Computed values

GaAlS3 [Cc] was studied in HSE06, where its theoretical direct band gap equals 3.47 eV. YBS3 [Pna2_1] was studied in HSE06, where its theoretical direct band gap equals 3.35 eV. Tl2Cu2GeS4 [Ibam] was studied in HSE06+D3, where its theoretical direct band gap equals 1.87 eV, its crystallographic density D_x equals 6.57 g cm⁻³ and its decomposition energy (negative if stable) equals -10 meV per atom. Zn2SnF6 [P-31m] was studied in r²SCAN, where its theoretical direct band gap equals 4.01 eV. Within HSE06, Ba3Ag4S5 [R-3m] is found to have a theoretical direct band gap of 2.26 eV. YAsO3 [P-1] was studied in r²SCAN+rVV10, where its theoretical direct band gap equals 3.17 eV. In(TeO3)Br [P21/c] was studied in HSE06+D3, where its theoretical direct band gap equals 4.26 eV, its crystallographic density D_x equals 6.08 g cm⁻³ and its decomposition energy (negative if stable) equals -5 meV per atom. lanarkite-type Pb2MoO5 was studied in HSE06, where its theoretical direct band gap equals 4.07 eV. Within HSE06, LiLaTe2 [I4_1/amd] is found to have a theoretical direct band gap of 1.85 eV. HgTh(AsO4)2 [I-4m2] was studied in HSE06, where its theoretical direct band gap equals 4.22 eV. Cs2S [P-3m1] was studied in HSE06+D3, where its theoretical direct band gap equals 3.28 eV, its crystallographic density D_x equals 3.88 g cm⁻³ and its decomposition energy (negative if stable) equals 130 meV per atom. In experiments on Cs2S (Pnma), the density is 4.19 g/cm³ (direct density measurement). TlLaI4 [C2/m] was studied in HSE06, where its theoretical direct band gap equals 2.89 eV.